Calculated properties

* electron-induced dipolar dissociation of gaseous WOS2 into O⁻ and WS2⁺: r2SCAN-D4//ωB97X-D3(BJ) (remark: not checked against measurements) 0 K thermochemical threshold energy 13.24 eV
* electron-induced dipolar dissociation of gaseous POF3 into F⁻ and POF2⁺: CCSD(T)//ωB97X-D3(BJ) (remark: not checked against measurements) 0 K thermochemical threshold energy 12.76 eV